formula	case	method	shortest C_ads–Rh_surf bond distance [Å]
adsorbed CH3 on bare Rh(111)	coverage 1.01 per nm², intact	rev-vdW-DF2	2.25